According to HSE06, Ba_Hf–W_Hf in monoclinic hafnia (charge -2, spin 1, about C1 symmetry, nucleus: Hf with 7 O at 2.06 to 2.27 Å, 3.41 Å from the atom with the most spin) (remark: hardly checked against measurements for such a metal; the isotropic part lacks core polarization) has a ¹⁷⁷Hf Fermi contact hyperfine interaction of 5.27 MHz and a dipolar ¹⁷⁷Hf hyperfine coupling constant T (A∥ = a_iso + 2T) of -0.19 MHz.